Computed values

Formula; Space group; Case; Method; Remark; Result
NiTeO2; R-3m, #166; neutral oxygen vacancy (V_O), 32-atom cell, from the pure elements; r2SCAN meta-GGA; doubtful: two programs disagree under PBEsol; E_form 2.63 eV
ordered Sn0.5Ge0.5Te; Pmc21, #26; atomically thin sheet, 1 layer; HSE06 hybrid DFT; -; theoretical minimum direct band gap 1.245 eV
SiSSe; P21/c, #14; atomically thin sheet, 3 layers; LAK; -; ionization energy 6.52 eV
BaLaAu4; I-4m2, #119; (100) surface, 8.4 Å film; HISS; -; DOS within ~0.2 eV of EF 0.426 states/eV per atom
Sr4CaB3N6; Im-3m, #229; phosphorus atom occupying a nitrogen lattice site (P_N), 1 in 12; HSE06 hybrid DFT; -; DOS within ~0.4 eV of EF 0.210 states/eV per atom
TiMoN2; P-3m1, #164; (10-10) surface, 9.8 Å film; DFT (PBEsol); -; γ_surf 2.24 J/m^2
HfZr2S3Se3; R3, #146; atomically thin sheet, 3 layers; HSE06+D3; doubtful; ionization energy 6.45 eV
LaPd2Al4Si; P4/nmm, #129; gallium atom occupying a silicon lattice site (Ga_Si), 1 in 4; r2SCAN meta-GGA; -; DOS within ~0.4 eV of EF 0.353 states/eV per atom